crystal	space group	case	theory	computed band-gap energy [eV]	experiment
PbSnS₂	P2₁/c	two-dimensional crystal, 1 monolayer	HISS	2.5	bulk PbSnS2 (Pnma): optical gap 1.05 eV